- gaseous MgO, name: magnesium monoxide: binary-encounter-Bethe (BEB) theory on Hartree-Fock orbitals with an ωB97M-V threshold (remark: not checked against measurements; spin-contaminated) maximum total EI cross section 4.46 Å², electron energy at the peak of the ionisation cross section 60 eV
- gas-phase dissociative ionization e⁻ + InCl3(NCMe) → InCl3⁺ + MeCN + 2 e⁻, NCMe: acetonitrile: PBE0-D3(BJ)//ωB97X-D3(BJ) (remark: not checked against measurements) reaction threshold energy from thermochemistry at 0 K 11.74 eV
- free-standing α-Al<sub>2</sub>O<sub>3</sub>(10-10) slab (corundum, R-3c) with 8 cation layers, indexed on a 4.8 × 4.8 × 13.0 Å cell, 2×1 cell, bare, doped with 2 Mg for Al and 1 O vacancy per 123 Å² cell, dopants in the outermost cation layer: PBEsol on r²SCAN+rVV10 geometries (remark: not checked against measurements) solution energy (taking up rock-salt MgO and giving off corundum) 0.036 eV per Mg, change in E<sub>vac</sub>(dopant side) − E<sub>vac</sub>(far side) due to doping -0.77 eV
- cubic Cu (copper) [No. 225], Ru on a lattice site: r²SCAN + defect scattering theory residual resistivity per atomic percent in the dilute limit 9.14 μΩ cm per at.%